Simulation summary

Crystal	Symmetry	Theory	Enthalpy of formation [eV/atom]
monoclinic KYI4	C2/m	r2SCAN+rVV10	-1.61